Calculated properties

Calculations on Ti substituting for La in NaLa2FeO6 (space group R-3) (1 in 6) with r2SCAN (remark: doubtful: the result may have an error that comes from the set-up or the analysis) yield a ⟨d⟩ from the doped site to its 9 NNs of 2.383 Å.
Calculations on a phosphorus-on-bismuth substitution (9-fold site) in tetragonal La₇Bi₃N₂ (space group I4/mmm, tetragonal) (1 in 6) with r2SCAN (remark: doubtful: the result may have an error that comes from the set-up or the analysis) yield a ⟨d⟩ from the doped site to its 9 NNs of 3.383 Å.
Calculations on Zn substituting for Tl in ThTl2Au2Te4 (space group C2/m) (1 in 8) with PBEsol (remark: doubtful: a label or description may not fit the structure that was computed) yield a ⟨d⟩ from the doped site to its 9 NNs of 3.351 Å.
With r2SCAN, we obtain for a gold-on-iridium substitution (next to 3 In and 6 Y) in hexagonal Y₃Ir₂In₄ (space group P-6, hexagonal) (16.7% Au) a ⟨d⟩ from the doped site to its 9 NNs of 2.997 Å and a ΔV/V (per-atom volumes) of 0.975 %.
With r2SCAN, we obtain for a hafnium-on-barium substitution in K2NiF4-type Ba₂ZrO₄ (1 in 10) a ⟨d⟩ from the doped site to its 9 NNs of 2.687 Å and a ΔV/V (per-atom volumes) of -1.560 %.
With r2SCAN, we obtain for Zr substituting for La in LiLa2FeO6 (space group R-3) (1 in 8) (remark: not the ground state; doubtful: the result may have an error that comes from the set-up or the analysis) a ⟨d⟩ from the doped site to its 9 NNs of 2.454 Å.
Calculations on a ruthenium-on-iridium substitution in cubic Ir₃In₇ (space group Im-3m, cubic) (1 in 12) with r2SCAN (remark: doubtful: the k-mesh, or the interpolation on it, may be too coarse) yield a ⟨d⟩ from the doped site to its 9 NNs of 2.760 Å and a ΔV/V (per-atom volumes) of -0.475 %.
With r2SCAN, we obtain for a titanium-on-lanthanum substitution in orthorhombic SrLaNiO₄ (space group Cmcm, orthorhombic) (1 in 4) (remark: doubtful: the result may have an error that comes from the set-up or the analysis) a ⟨d⟩ from the doped site to its 9 NNs of 2.388 Å.
Calculations on Mg substituting for Ge (site 1 of 2) in Fe2P-type Pt2Ge (space group P-62m) (16.7% Mg) with PBEsol yield a ⟨d⟩ from the doped site to its 9 NNs of 2.607 Å and a ΔV/V (per-atom volumes) of 0.573 %.
With r2SCAN, we obtain for a cadmium-on-gold substitution (9-fold site) in hexagonal SrAu₄Zn₆ (space group P-6m2, hexagonal) (12.5% Cd) a ⟨d⟩ from the doped site to its 9 NNs of 2.722 Å and a ΔV/V (per-atom volumes) of 1.233 %.